reaction Ru(C2H5)Cp(CO)2(g) + 2 H2(g) → Ru(s) + 7/2 C2H4(g) + 2 CO(g)
functional: rev-vdW-DF2
remark: this method missed its lab check, putting depositions too far uphill
electronic energy of reaction: 2.55 eV
reaction free energy ΔG(T = 200 °C, p<sub>i</sub> = 1 bar for each gas): 0.47 eV
reaction free energy ΔG(T = 300 °C, p<sub>i</sub> = 1 bar for each gas): 0.03 eV
reaction free energy ΔG(T = 400 °C, p<sub>i</sub> = 1 bar for each gas): -0.40 eV

the reaction 5/3 AlH3(N(CH3)3)(g) + MoCl5(g) → Mo(s) + 5/3 AlCl3(g) + 5/3 N(CH3)3(g) + 5/2 H2(g)
functional: r2SCAN+rVV10//rev-vdW-DF2
remark: this method missed its lab check, putting depositions too far uphill
electronic energy of reaction: -4.38 eV
reaction free energy ΔG(T = 200 °C, p<sub>i</sub> = 1 bar for each gas): -6.35 eV
reaction free energy ΔG(T = 300 °C, p<sub>i</sub> = 1 bar for each gas): -6.73 eV
reaction free energy ΔG(T = 400 °C, p<sub>i</sub> = 1 bar for each gas): -7.12 eV

reaction RhH(CO)4(g) + 9/4 O2(g) → Rh(s) + 4 CO2(g) + 1/2 H2O(g)
functional: RPBE//rev-vdW-DF2
remark: this method missed its lab check, putting depositions too far uphill
electronic energy of reaction: -11.22 eV
reaction free energy ΔG(T = 200 °C, p<sub>i</sub> = 1 bar for each gas): -11.34 eV
reaction free energy ΔG(T = 300 °C, p<sub>i</sub> = 1 bar for each gas): -11.41 eV
reaction free energy ΔG(T = 400 °C, p<sub>i</sub> = 1 bar for each gas): -11.47 eV